At the PBE0-D4//rev-vdW-DF2 level, gaseous AlI3 in the saturated vapor over solid Al2I6 (P21/c molecular crystal with 2 formula units in the primitive unit cell) (remark: the same calculation in rev-vdW-DF2 missed its lab check on differences between like compounds; melting and decomposition are ignored; a very soft mode may overstate the entropy and pressure) shows a mole fraction (at the temperature where the vapor pressure is 1 Torr) of 0.14. At the r2SCAN-D4//rev-vdW-DF2 level, gaseous WCl5 in the saturated vapor over solid W2Cl10 (hypothetical molecular crystal isostructural with the Mo analogue, space group P-1, 1 f.u. per primitive cell) (remark: the same calculation in rev-vdW-DF2 missed its lab check on differences between like compounds; melting and decomposition are ignored; the crystal's vibrations may need more k-points; the crystal's electronic state is unsure) shows a mole fraction (at the temperature where the vapor pressure is 1 Torr) of 1. At the r2SCAN-D4//rev-vdW-DF2 level, gaseous Nb4F20 in the saturated vapor over solid Nb4F20 (molecular crystal in the C2/m structure, primitive cell of 1 formula unit) (remark: the same calculation in rev-vdW-DF2 missed its lab check on differences between like compounds; melting and decomposition are ignored) shows a mole fraction (at the temperature where the vapor pressure is 1 Torr) of 0.94. At the r2SCAN+rVV10//rev-vdW-DF2 level, gaseous ZnC12H29N3O in the saturated vapor over solid Zn2(C10H24N3O)2(Et)2 (C10H24N3O has SMILES CN(C)CC([O-])(CN(C)C)CN(C)C) (molecular crystal in the P-1 structure, primitive cell of 1 formula unit) (remark: the same calculation in rev-vdW-DF2 missed its lab check on differences between like compounds; melting and decomposition are ignored) shows a mole fraction (at the temperature where the vapor pressure is 1 Torr) of 0.99. At the r2SCAN-D4//rev-vdW-DF2 level, gaseous AlC3Cl2H9OSi in the saturated vapor over solid Al2(OSiMe3)2Cl4 (P21/c molecular crystal with 2 formula units in the primitive unit cell) (remark: the same calculation in rev-vdW-DF2 missed its lab check on differences between like compounds; melting and decomposition are ignored; this method overstates metal-organics' vapor pressures, on average over tenfold) shows a mole fraction (at the temperature where the vapor pressure is 1 Torr) of 5e-17. At the r2SCAN-D4//rev-vdW-DF2 level, gaseous RuC4O4 in the saturated vapor over solid Ru3(CO)12 (P21/c molecular crystal with 4 formula units in the primitive unit cell) (remark: the same calculation in rev-vdW-DF2 missed its lab check on differences between like compounds; melting and decomposition are ignored; this method overstates metal-organics' vapor pressures, on average over tenfold) shows a mole fraction (at the temperature where the vapor pressure is 1 Torr) of 8.8e-11. According to r2SCAN-D4//rev-vdW-DF2, gaseous AlC6Cl2H11O in the saturated vapor over solid Al2(C6H11O)2Cl4 (C6H11O has SMILES [O-]C1CCCCC1) (molecular crystal in the P-1 structure, primitive cell of 1 formula unit) (remark: the same calculation in rev-vdW-DF2 missed its lab check on differences between like compounds; melting and decomposition are ignored; this method overstates metal-organics' vapor pressures, on average over tenfold) has a mole fraction (at the temperature where the vapor pressure is 1 Torr) of 2e-14. According to r2SCAN-D4//rev-vdW-DF2, gaseous AlC4H13N2 in the saturated vapor over solid Al2(C2H7N2)2(Me)4 (C2H7N2 has SMILES CN(C)[NH-]) (hypothetical molecular crystal isostructural with the Ga analogue, space group P-1, 1 f.u. per primitive cell) (remark: the same calculation in rev-vdW-DF2 missed its lab check on differences between like compounds; melting and decomposition are ignored; this method overstates metal-organics' vapor pressures, on average over tenfold; a very soft mode may overstate the entropy and pressure) has a mole fraction (at the temperature where the vapor pressure is 1 Torr) of 4.2e-11. At the r2SCAN+rVV10//rev-vdW-DF2 level, gaseous GaC12H25N2 in the saturated vapor over solid Ga2(C8H15N2)2(Et)4 (C8H15N2 has SMILES CCC(C)N=C1CCC[N-]1) (hypothetical molecular crystal, P21/c, primitive cell containing 2 f.u., structure prototype: the Al analog) (remark: the same calculation in rev-vdW-DF2 missed its lab check on differences between like compounds; melting and decomposition are ignored) shows a mole fraction (at the temperature where the vapor pressure is 1 Torr) of 1. According to PBE0-D4//rev-vdW-DF2, gaseous OsC8F6HN2O3 in the saturated vapor over solid Os2(C5HF6N2)2(CO)6 (C5HF6N2 has SMILES FC(F)(F)c1cc(C(F)(F)F)[n-]n1) (P-421m molecular crystal with 2 formula units in the primitive unit cell) (remark: the same calculation in rev-vdW-DF2 missed its lab check on differences between like compounds; melting and decomposition are ignored; this method overstates metal-organics' vapor pressures, on average over tenfold) has a mole fraction (at the temperature where the vapor pressure is 1 Torr) of 1.5e-26. According to PBE0-D4//rev-vdW-DF2, gaseous ZnC10H15 in the saturated vapor over solid Zn2(C5Me5)2 (P-1 molecular crystal with 2 formula units in the primitive unit cell) (remark: the same calculation in rev-vdW-DF2 missed its lab check on differences between like compounds; melting and decomposition are ignored; this method overstates metal-organics' vapor pressures, on average over tenfold; a very soft mode may overstate the entropy and pressure) has a mole fraction (at the temperature where the vapor pressure is 1 Torr) of 5.2e-15. At the rev-vdW-DF2 level, gaseous Cd2(S2CNEt2)4 in the saturated vapor over solid Cd2(S2CNEt2)4 (P21/c molecular crystal with 2 formula units in the primitive unit cell) (remark: this method missed its lab check on differences between like compounds; melting and decomposition are ignored; this method overstates metal-organics' vapor pressures, on average over tenfold; this functional's sublimation energies depend on the pseudopotentials) shows a mole fraction (at the temperature where the vapor pressure is 1 Torr) of 4e-05. At the r2SCAN-D4//rev-vdW-DF2 level, gaseous GaC4Cl2H10N in the saturated vapor over solid Ga2(NHtBu)2Cl4 (P21/c molecular crystal with 2 formula units in the primitive unit cell) (remark: the same calculation in rev-vdW-DF2 missed its lab check on differences between like compounds; melting and decomposition are ignored; this method overstates metal-organics' vapor pressures, on average over tenfold; a very soft mode may overstate the entropy and pressure) shows a mole fraction (at the temperature where the vapor pressure is 1 Torr) of 1.2e-09. At the PBE0-D4//rev-vdW-DF2 level, gaseous ZnC10H23NO in the saturated vapor over solid Zn2(C8H18NO)2(Et)2 (C8H18NO has SMILES CC(CC(C)(C)[O-])N(C)C) (molecular crystal in the P-1 structure, primitive cell of 1 formula unit) (remark: the same calculation in rev-vdW-DF2 missed its lab check on differences between like compounds; melting and decomposition are ignored; this method overstates metal-organics' vapor pressures, on average over tenfold) shows a mole fraction (at the temperature where the vapor pressure is 1 Torr) of 3.5e-05. At the r2SCAN-D4//rev-vdW-DF2 level, gaseous TiC10H30N6Si in the saturated vapor over solid Ti2(C6H18N4Si)2(NMe2)4 (C6H18N4Si has SMILES CN(C)[Si]([N-2])(N(C)C)N(C)C) (molecular crystal, space group P-1, 1 formula unit per primitive cell) (remark: the same calculation in rev-vdW-DF2 missed its lab check on differences between like compounds; melting and decomposition are ignored; this method overstates metal-organics' vapor pressures, on average over tenfold) shows a mole fraction (at the temperature where the vapor pressure is 1 Torr) of 6.7e-20. According to r2SCAN-D4//rev-vdW-DF2, gaseous In2I6 in the saturated vapor over solid In2I6 (hypothetical molecular crystal, P21/c, primitive cell containing 2 f.u., structure prototype: the Ga analog) (remark: the same calculation in rev-vdW-DF2 missed its lab check on differences between like compounds; melting and decomposition are ignored; the real compound may be bridged, and far less volatile) has a mole fraction (at the temperature where the vapor pressure is 1 Torr) of 0.99. At the PBE0-D4//rev-vdW-DF2 level, gaseous BiI3 in the saturated vapor over solid BiI3 (layered, space group R-3, Z = 2 per primitive cell) (remark: the same calculation in rev-vdW-DF2 missed its lab check on differences between like compounds; melting and decomposition are ignored) shows a mole fraction (at the temperature where the vapor pressure is 1 Torr) of 1. At the r2SCAN-D4//rev-vdW-DF2 level, gaseous Sn2(OiPr)2Cl2 in the saturated vapor over solid Sn2(OiPr)2Cl2 (P21/c molecular crystal with 2 formula units in the primitive unit cell) (remark: the same calculation in rev-vdW-DF2 missed its lab check on differences between like compounds; melting and decomposition are ignored; this method overstates metal-organics' vapor pressures, on average over tenfold; the molecule's bonding changes as it leaves the crystal) shows a mole fraction (at the temperature where the vapor pressure is 1 Torr) of 1. According to r2SCAN-D4//rev-vdW-DF2, gaseous TaCl4F in the saturated vapor over solid Ta4Cl16F4 (molecular crystal in the I-4 structure, primitive cell of 1 formula unit) (remark: the same calculation in rev-vdW-DF2 missed its lab check on differences between like compounds; melting and decomposition are ignored) has a mole fraction (at the temperature where the vapor pressure is 1 Torr) of 0.94. At the r2SCAN-D4//rev-vdW-DF2 level, gaseous Nb4Cl16F4 in the saturated vapor over solid Nb4Cl16F4 (molecular crystal, space group P-1, 1 formula unit per primitive cell) (remark: the same calculation in rev-vdW-DF2 missed its lab check on differences between like compounds; melting and decomposition are ignored) shows a mole fraction (at the temperature where the vapor pressure is 1 Torr) of 7.8e-05. At the PBE0-D4//rev-vdW-DF2 level, gaseous GaAsC12H28 in the saturated vapor over solid Ga2(C8H18As)2(Et)4 (C8H18As has SMILES CC(C)(C)[As-]C(C)(C)C) (hypothetical molecular crystal, P2/c, primitive cell containing 2 f.u., structure prototype: the In analog) (remark: the same calculation in rev-vdW-DF2 missed its lab check on differences between like compounds; melting and decomposition are ignored; this method overstates metal-organics' vapor pressures, on average over tenfold) shows a mole fraction (at the temperature where the vapor pressure is 1 Torr) of 0.00020. At the rev-vdW-DF2 level, gaseous AlC9H19N2 in the saturated vapor over solid Al2(C7H13N2)2(Me)4 (C7H13N2 has SMILES CC(C)[N-]C1=NCCC1) (P21/c molecular crystal with 2 formula units in the primitive unit cell) (remark: this method missed its lab check on differences between like compounds; melting and decomposition are ignored; this method overstates metal-organics' vapor pressures, on average over tenfold; this functional's sublimation energies depend on the pseudopotentials) shows a mole fraction (at the temperature where the vapor pressure is 1 Torr) of 1. According to r2SCAN-D4//rev-vdW-DF2, gaseous Al2C12H38N4 in the saturated vapor over solid Al(tmeda)H3 (chain structure, space group P21/c, 4 formula units per primitive cell) (remark: the same calculation in rev-vdW-DF2 missed its lab check on differences between like compounds; melting and decomposition are ignored; this method overstates metal-organics' vapor pressures, on average over tenfold) has a mole fraction (at the temperature where the vapor pressure is 1 Torr) of 4.5e-05. According to rev-vdW-DF2, gaseous Cu(OAc) in the saturated vapor over solid Cu(OAc) (chain structure, space group P21/m, 4 formula units per primitive cell) (remark: this method missed its lab check on differences between like compounds; melting and decomposition are ignored; this method overstates metal-organics' vapor pressures, on average over tenfold; a free molecule has an imaginary mode; this functional's sublimation energies depend on the pseudopotentials) has a mole fraction (at the temperature where the vapor pressure is 1 Torr) of 1.8e-15. At the PBE0-D4//rev-vdW-DF2 level, gaseous GaC8ClH19N in the saturated vapor over solid Ga2(NEt2)2(tBu)2Cl2 (molecular crystal in the P-1 structure, primitive cell of 1 formula unit) (remark: the same calculation in rev-vdW-DF2 missed its lab check on differences between like compounds; melting and decomposition are ignored; this method overstates metal-organics' vapor pressures, on average over tenfold; a very soft mode may overstate the entropy and pressure) shows a mole fraction (at the temperature where the vapor pressure is 1 Torr) of 1.6e-05. According to r2SCAN-D4//rev-vdW-DF2, gaseous WSF4 in the saturated vapor over solid WSF4 (chain structure, space group Pca21, 8 formula units per primitive cell) (remark: the same calculation in rev-vdW-DF2 missed its lab check on differences between like compounds; melting and decomposition are ignored) has a mole fraction (at the temperature where the vapor pressure is 1 Torr) of 1. At the rev-vdW-DF2 level, gaseous Al2(C5H10N)2H4 in the saturated vapor over solid Al2(C5H10N)2H4 (C5H10N has SMILES C1CC[N-]CC1) (P21/c molecular crystal with 2 formula units in the primitive unit cell) (remark: this method missed its lab check on differences between like compounds; melting and decomposition are ignored; this method overstates metal-organics' vapor pressures, on average over tenfold; a very soft mode may overstate the entropy and pressure; this functional's sublimation energies depend on the pseudopotentials) shows a mole fraction (at the temperature where the vapor pressure is 1 Torr) of 1. At the r2SCAN+rVV10//rev-vdW-DF2 level, gaseous Ga2(dmae)2Cl4 in the saturated vapor over solid Ga2(dmae)2Cl4 (P21/c molecular crystal with 2 formula units in the primitive unit cell) (remark: the same calculation in rev-vdW-DF2 missed its lab check on differences between like compounds; melting and decomposition are ignored) shows a mole fraction (at the temperature where the vapor pressure is 1 Torr) of 0.69. According to rev-vdW-DF2, gaseous Rh4F20 in the saturated vapor over solid Rh4F20 (P21/c molecular crystal with 2 formula units in the primitive unit cell) (remark: this method missed its lab check on differences between like compounds; melting and decomposition are ignored; the crystal's vibrations may need more k-points; a free molecule has an imaginary mode; a free molecule's electronic state is unsure; this functional's sublimation energies depend on the pseudopotentials) has a mole fraction (at the temperature where the vapor pressure is 1 Torr) of 1. According to rev-vdW-DF2, gaseous Mo2Cl10 in the saturated vapor over solid Mo2Cl10 (molecular crystal, space group C2/m, 3 formula units per primitive cell) (remark: this method missed its lab check on differences between like compounds; melting and decomposition are ignored; the crystal's vibrations may need more k-points; the crystal's electronic state is unsure; this functional's sublimation energies depend on the pseudopotentials) has a mole fraction (at the temperature where the vapor pressure is 1 Torr) of 1.9e-05. At the rev-vdW-DF2 level, gaseous InC4H12NO in the saturated vapor over solid In2(C2H6NO)2(Me)4 (C2H6NO has SMILES CN(C)[O-]) (hypothetical molecular crystal, P21/c, primitive cell containing 2 f.u., structure prototype: the Ga analog) (remark: this method missed its lab check on differences between like compounds; melting and decomposition are ignored; this method overstates metal-organics' vapor pressures, on average over tenfold; the real compound may be bridged, and far less volatile; this functional's sublimation energies depend on the pseudopotentials) shows a mole fraction (at the temperature where the vapor pressure is 1 Torr) of 0.00063. At the r2SCAN-D4//rev-vdW-DF2 level, gaseous Pb2Br4 in the saturated vapor over solid PbBr2 (chain structure, space group Pnma, 4 formula units per primitive cell) (remark: the same calculation in rev-vdW-DF2 missed its lab check on differences between like compounds; melting and decomposition are ignored; the crystal's vibrations may need more k-points) shows a mole fraction (at the temperature where the vapor pressure is 1 Torr) of 0.061.